Simulation summary

- a 6-atom Ti cluster on α-cristobalite SiO2(101) with 2.4 OSiMe3 and 2.4 OH per nm², lowest form found, unreacted with the surface: HSE06+D3(BJ)//r2SCAN+rVV10 (remark: the same calculation in r2SCAN+rVV10 missed its lab check; may include a change of the surface itself; an atom lies within the surface; includes a change of depth between the clusters; a much lower form may have been missed; rests on an intact structure that is metastable against reacting with the surface; the program warned about an electronic state; the flat form may be barely stable, or a saddle; the heaped form may be barely stable, or a saddle; the flat form isn't level) energy cost of dividing into two surface-bound clusters with 4 and 2 atoms 1.11 eV
- monoclinic HfO2 (P21/c), Os on Hf's site, charge +1, spin 3/2, about C1 symmetry, nucleus: O with 1 Os at 1.94 Å and 2 Hf at 2.11 Å, 1.94 Å from the atom with the most spin: HSE06 PAW-sphere p spin population of the atom 0.067 electrons